formula	space group	system	method	remark	result
Al(C2H5)I* → Al(C2H5)* + I* on η2-CuAl(001) (Al/Cu-terminated, axis convention b < c < a)	-	-	harmonic transition-state theory on r2SCAN+rVV10//rev-vdW-DF2	the same calculation in rev-vdW-DF2 missed its lab check on barriers; the saddle has no imaginary mode on a rigid slab	lg(k_fwd/s⁻¹) at 200 °C 9.6; lg(k_fwd/s⁻¹) at 300 °C 10.1; lg(k_fwd/s⁻¹) at 400 °C 10.4; log10 kb (s⁻¹ per site, unit coverages) at 300 °C 10.7
F2 adsorbed on Cl-terminated Si(111), with one Cl on each top Si atom	-	not dissociated, surface concentration 0.87E14 cm-2	ωB97M-V//r2SCAN+rVV10	not checked against measurements; at best metastable, as a reacted form is lower in r2SCAN+rVV10	adsorption energy (negative if bound) -0.05 eV
regular Hf-O bond near the interface of orthorhombic HfO2(100) on amorphous SiO2	-	0.6 Å into the orthorhombic HfO2 from interface 1, total charge 0, reaction: Hf-O + H2 → Hf-H + H-O	r2SCAN+rVV10	one path at one site in one model; not checked against measurements	activation energy of the forward reaction 1.70 eV; ETS − EFS 0.80 eV; reaction energy 0.89 eV
m-HfO2(-111) bearing 2.3 nm⁻² terminal and 2.3 nm⁻² bridging OH, then with Cl substituted for OH at 3.1 nm⁻²	-	recoil ejection of HfCl2 from the surface, HfCl2 (bridging ligands included) given a 18.42 eV kick normal to and out of the surface, 5 Hf-O and 3 Cl-Hf bonds to the surface, Hf lying 1.83 Å below the top atom, 1.31 nm² lateral cell, 0 K, one MD run	r2SCAN molecular dynamics	-	change in potential energy ΔU at t = 152.8 fs 12.25 eV; change in potential energy ΔU at t = 203.8 fs 13.02 eV; change in potential energy ΔU at t = 268.3 fs 12.87 eV
amorphous In-Zn oxide (In:Zn = 1:2)	-	Zn atom (bonded to 4 O; 3.68 Å from the defect) at interstitial H (charge -1; as H on metal; nearest metals Zn at 1.6 Å, Zn at 1.7 Å, In at 2.8 Å, Zn at 2.8 Å and Zn at 3.3 Å)	LAK on r2SCAN geometries	such values missed their lab check; a learned potential made the glass; usually not the lowest form at this charge	electric quadrupole interaction constant C_Q(⁶⁷Zn) -21.8 MHz
cyclo[CH2CHCHCHCHCHCHCH] surface species on rhodium (100)	-	-	r2SCAN+rVV10//rev-vdW-DF2	the same calculation in rev-vdW-DF2 missed its lab check	formation energy relative to CH4(g) and H2(g) 6.38 eV
wurtzite GaN	P63mc	Zn on Ga's site next to Zn on Ga's site, charge -1, spin 1/2, about Cs symmetry, nucleus: N with 2 Ga at 1.92 to 1.93 Å and 2 Zn at 2.06 to 2.07 Å, with the most spin	HSE06 hybrid DFT	-	¹⁴N principal hyperfine coupling constant (smallest in magnitude) -8.40 MHz; ¹⁴N principal hyperfine coupling constant (middle by magnitude) -8.50 MHz; ¹⁴N hyperfine A-tensor eigenvalue with the largest absolute value 74.1 MHz; core-polarization contribution to the ¹⁴N isotropic hyperfine coupling constant -28.2 MHz
gaseous Al(NEt2)	-	name: (diethylamido)aluminium	binary-encounter-Bethe (BEB) theory on G0W0 levels//ωB97X-D3(BJ)	not checked against measurements	electron energy at the peak of the ionisation cross section 66 eV
amorphous In-Ga-Zn-O (In:Ga:Zn = 2:1:3)	-	Ga atom (bonded to 5 O at 1.83 to 2.13 Å), defect-free quenched configuration #6	LAK on r2SCAN geometries	such values missed their lab check; a learned potential made the glass	⁷¹Ga quadrupole coupling constant (C_Q) -22.6 MHz
self-trapped holes (a peroxide at charge +2) in amorphous In-Ga-Zn oxide (In:Ga:Zn = 2:3:1)	-	mean over sites at the top of the valence band	HSE06 (relaxed in HSE06)	a learned potential made the glass; not checked against measurements, and a related check on crystals missed	effective correlation energy U_eff -0.82 eV
amorphous In-Ga mixed oxide with a molar In-to-Ga ratio of 1:2	-	O atom (neighbours Ga at 1.83 Å (which has 3 O), Ga at 1.85 Å (4 O), Ga at 2.19 Å (4 O); 1.78 Å from the defect) at an O vacancy holding one H (charge 0; as H on metal; the missing O was bonded to 3 Ga; nearest metals Ga at 1.6 Å, Ga at 2.2 Å, Ga at 2.6 Å, Ga at 2.8 Å and Ga at 3.1 Å)	HSE06 on r2SCAN geometries	not checked against measurements; a learned potential made the glass; this form is never the stable one in HSE06	contact hyperfine parameter for O-17 -48.4 MHz; principal ¹⁷O HFCC (smallest in magnitude) -31.6 MHz; ¹⁷O hyperfine tensor eigenvalue of second-largest magnitude -32.7 MHz; ¹⁷O HFC tensor principal value of greatest magnitude -81.0 MHz
amorphous Ga-Zn mixed oxide with a molar Ga-to-Zn ratio of 1:2	-	O atom (bonded to 2 Ga and 1 Zn; 3.84 Å from the defect) at interstitial H (charge -1; as H on metal; nearest metals Zn at 1.6 Å, Zn at 2.0 Å, Zn at 2.4 Å, Ga at 2.5 Å and Ga at 2.9 Å)	LAK on r2SCAN geometries	such values missed their lab check; a learned potential made the glass; usually not the lowest form at this charge; includes a lasting rearrangement of the glass	¹⁷O quadrupolar coupling constant C_Q 5.63 MHz
AlNi2Lu2	Immm	(011) single crystal, in-plane transport perpendicular to [100], fully diffuse surface scattering (p = 0)	r2SCAN + a Boltzmann size-effect model	not checked against measurements; its bulk resistivity comes from a calculation that missed its lab check	resistivity at 295 K for a film thickness of 5 nm 43.9 uOhm cm; resistivity at 295 K for a film thickness of 10 nm 36.0 uOhm cm; resistivity at 295 K for a film thickness of 20 nm 32.1 uOhm cm
cleavage of AlH(CH3)2* into Al(CH3)2* + H* on an Al3Ta(110) slab terminated by Al and pre-covered by 8.6 CH3O per nm²	-	in-plane cell area 1.4 nm²	rev-vdW-DF2	this method missed its lab check on clean surfaces' barriers; the layer has a lower arrangement that the search missed; the surface itself rearranges; the layer rearranges into a higher form than its reference, and a lower one may exist; the barrier may be too low, as DFT didn't follow the whole path; any barrier to entering the layer is left out	apparent activation energy relative to the gas-phase reactant -0.01 eV
amorphous In-Zn mixed oxide with a molar In-to-Zn ratio of 1:3	-	O atom (neighbours Zn at 1.91 Å (which has 4 O), Zn at 1.93 Å (4 O), Zn at 1.98 Å (4 O), Zn at 1.99 Å (4 O)), no defects, quench #7, broadening = 1 eV, energy calibrated to expt. ZnO peak	r2SCAN with a full core hole	not checked against measurements; a learned potential made the glass	O K-edge σ_abs at peak 1 of 3 1.11 Mb; X-ray absorption cross-section σ at the 2nd of 3 O K-edge peaks 0.90 Mb; O K-edge XANES intensity at the top of peak 3 of 3 (as a cross section) 0.44 Mb
reaction Ni(iPr-dad)2* → Ni(CH3CH(CH3)NCHCHNC(CH3)CH3)(iPr-dad)* + H* on Ni/Si-terminated NiSi(111) precovered with 3.9 Cl per nm²	-	1.54 nm² cell, iPr-dad: 1,4-diisopropyl-1,4-diazabutadiene	r2SCAN+rVV10//rev-vdW-DF2	the same calculation in rev-vdW-DF2 missed its lab check on clean surfaces' barriers; the layer rearranges into a higher form than its reference, and a lower one may exist; the search may have missed a lower arrangement of the layer; it binds differently on the clean surface	TS energy shift, covered minus clean surface, gas-referenced 0.64 eV
formation of [Ir(C2H4NO2)(H2O)4]²⁺ and 2 H2O from [Ir(H2O)6]³⁺ and C2H4NO2⁻ in aqueous solution	-	ligand, in any protonation state: glycinate	PBE0-D3(BJ)/SMD//B3LYP-D4 with no outer waters	the same calculation in ωB97M-V/SMD missed its lab check; the method's mean absolute error on like measurements is 10.0 log units	base-10 logarithm of the binding constant K at 25 °C 32.3
N2H4 adsorbed on hydroxylated bixbyite In2O3(111), with 3.4 bridging OH per nm²	-	coverage 0.56 per nm², intact	r2SCAN+rVV10	-	shortest N(adsorbate)-In(surface) bond length 2.41 Å; shortest H···O hydrogen-bond distance (adsorbate N-H donor) 1.85 Å; largest change in N-H bond length on adsorption 0.021 Å; maximum adsorption-induced N–N bond length change 0.012 Å
NH2/Mo(110) with 2.3 acac nm⁻² preadsorbed	-	1.75 nm² cell, acac: acetylacetonate	r2SCAN+rVV10//rev-vdW-DF2	the same calculation in rev-vdW-DF2 missed its lab check on clean surfaces; the layer rearranges into a lower form than its reference; the clean surface's cell may differ in width	ΔE_ads relative to the clean surface (positive = weaker adsorption) 0.15 eV
β-ZrF4(100) surface	-	reaction Zr(OH)2* + F* + H2O(g) → Zr(OH)3* + HF(g) at a top Zr atom (originally bonded to 6 F), surface area of 1.54 nm² per cell	r2SCAN+rVV10	not checked against measurements	energy of reaction for ligand uptake 0.40 eV
interstitial H near SiO2 on Si-strained Si0.5Ge0.5(001)	-	amorphous SiO2 layer, 0.6 Å away from interface 1, bonded to 2 silicon atom(s) when the charge is +1 and 1 when it is -1	r2SCAN meta-GGA	one site in one model; shallow levels aren't counted; its rebonding leaves an atom further out short of a bond	stable charge state across the Si0.5Ge0.5 band gap -1 e
single aluminum adatom on aluminum (111) with chromium on a quarter of the top-layer lattice sites	-	-	transition-state theory on r2SCAN+rVV10 with PBEsol's prefactor	not checked against measurements; the added element's arrangement is assumed; the prefactor is assumed, and may be tenfold off	surface exchange rate per path for the adatom at 25 °C 3.5 s⁻¹; surface exchange rate per path for the adatom at 100 °C 690 s⁻¹; surface exchange rate per path for the adatom at 250 °C 280000 s⁻¹; surface exchange rate per path for the adatom at 400 °C 7.9e+06 s⁻¹
interstitial O near the Si(001)/HfO2 interface	-	0.5 Å into the amorphous HfO2 from interface 1, the upper (001) face of Si against HfO2, bonded to 1 Hf + 2 Si at charge 0, bonded to 1 Hf + 1 Si at charge -2	r2SCAN meta-GGA	one site in one model; includes a wider rearrangement of the stack; its rebonding leaves an atom further out short of a bond; the defect moves or rebonds away from this site; not converged with the cell's size; the same calculation in HSE06 missed its lab check	effective electron correlation energy, U_eff, of the defect in charge state -1 -4.30 eV
the aqueous cleavage of the Si-N bond of SiF2-NH in the ring SiF2NH(SiH2NH) (a cluster model of silicon nitride) by F⁻	-	3 further explicit waters, etchant at 1 mol/L, associative path	ωB97M-V/C-PCM//B3LYP-D4	this method missed its lab check	ΔGRC relative to isolated reactants (T = 25 °C) 27.2 kJ mol⁻¹; ΔG of TS1 for Si-F bond formation at 25 °C with respect to the separate reactants 33.8 kJ mol⁻¹; ΔG(INT1, adduct) at 25 °C relative to separated reactants -17.4 kJ mol⁻¹; ΔG of TS2 vs. separated reactants (H transfer, 25 °C) 12.3 kJ mol⁻¹; Gibbs energy ΔG of the 2nd intermediate (addition complex) relative to the infinitely separated reactants at 25 °C -2.6 kJ mol⁻¹; free energy of adduct intermediate IM3 with respect to the isolated reactants at 25 °C -3.0 kJ mol⁻¹